Task: estimate the r2SCAN+rVV10 result for Si(110), with one H on each top Si atom, after adsorbing 4.8 HF per nm² (1.25 nm² cell) (remark: a rebuilt layer, which a real surface needn't reach; from a provisional projection).
Answer: ⟨ICOHP⟩ of H–Si bonds, added H bound to 1 Si -6.05 eV and mean ICOBI per H–Si bond, added H with 1 Si neighbors 0.95